{"compound": "LiPd2Ag2", "space_group": "R-3m", "method": "r2SCAN", "average volume per atom [Å³/atom]": 15.4}
{"compound": "KAuS2", "space_group": "C2/m", "system": "gap: HSE06, wavelength: 450, thickness: 500", "method": "r2SCAN+rVV10 with independent particles and HSE06's gap, where absorption reaches 1 per μm", "remark": "by direct transitions alone, 1.11 eV above the indirect gap", "absorption onset (α = 1 μm⁻¹) [eV]": 2.63}
{"compound": "Pb4As3", "space_group": "R-3m", "method": "PBEsol", "coherence length ξ of the defect-free superconductor [nm]": 2483, "twice the first moment of the Eliashberg function α²F(ω) [meV²]": 59, "intrinsic London penetration depth [nm]": 50, "logarithmic average phonon frequency ω_log [meV]": 8.5}
{"compound": "Ho3AlC", "space_group": "Pm-3m", "method": "PBEsol, Reuss's bound at 300 K", "Reuss-averaged bulk modulus at 300 K (PBEsol) [GPa]": 84}